{"formula": "PbSe(100) [Fm-3m]/SrZrN2(10-14) [R-3m] interface", "xc": "r2SCAN+rVV10 with HSE06 band edges", "valence offset (film less substrate) [eV]": 0.245, "conduction offset (film less substrate) [eV]": -0.592}